Calculated properties

O interstitial in 2:3:1 (In:Ga:Zn) amorphous In-Ga-Zn oxide, mean over sites
functional: hybrid DFT (HSE06)
remark: a learned potential made the glass; not checked against measurements; it may sooner change its charge at some sites; a lower hop is often missed
lowest single-hop barrier (charge -2, the spare oxide ion moves on): 0.85 eV

O-vacancy defect in an a-In-La-O film composition of In:La = 5:1 (atomic), mean over sites
functional: DFT (r2SCAN)
remark: a learned potential made the glass; not checked against measurements
lowest single-hop barrier (charge +2, the vacancy moves): 0.40 eV

an interstitial O2 molecule in amorphous InGaZnO4 of low density (5.24 g/cm³), mean over sites beside voids
functional: HSE06 (relaxed in HSE06)
remark: a learned potential made the glass; not checked against measurements; only 4 of 8 sites gave a value; it may sooner change its charge at most sites; a lower hop is often missed; one hop doesn't show how mobile it is; the sites that gave a value needn't be typical
lowest single-hop barrier (charge 0, O2 moves to another place): 2.02 eV

Cl interstitial in an amorphous In-Zn mixed oxide (In:Zn = 2:1 by moles of metal), mean over sites
functional: HISS
remark: a learned potential made the glass; not checked against measurements; a lower hop is often missed; one hop doesn't show how mobile it is
lowest single-hop barrier (charge -1, Cl moves to another place): 1.32 eV

single N$_2$ molecule in an interstitial position in amorphous 1:2 In-Ga oxide, mean over sites beside voids
functional: hybrid DFT (HSE06)
remark: a learned potential made the glass; not checked against measurements; a lower hop is often missed; one hop doesn't show how mobile it is
lowest single-hop barrier (charge 0, N2 moves to another place): 1.71 eV

single N$_2$ molecule in an interstitial position in amorphous 5:1 Ga-Zn oxide, mean over sites beside voids
functional: HISS
remark: a learned potential made the glass; not checked against measurements; a lower hop is often missed; one hop doesn't show how mobile it is
lowest single-hop barrier (charge 0, N2 moves to another place): 1.86 eV

one Cl atom replacing one O atom in amorphous Ga-Zn oxide (Ga:Zn atomic ratio 1:1), mean over sites
functional: HISS
remark: a learned potential made the glass; not checked against measurements; a lower hop is often missed; one hop doesn't show how mobile it is
lowest single-hop barrier (charge +1, Cl moves to another place): 1.74 eV

F interstitial in an amorphous Ga-Zn mixed oxide (Ga:Zn = 1:5 by moles of metal), mean over sites
functional: HISS
remark: a learned potential made the glass; not checked against measurements; a lower hop is often missed; one hop doesn't show how mobile it is
lowest single-hop barrier (charge -1, F moves to another place): 0.84 eV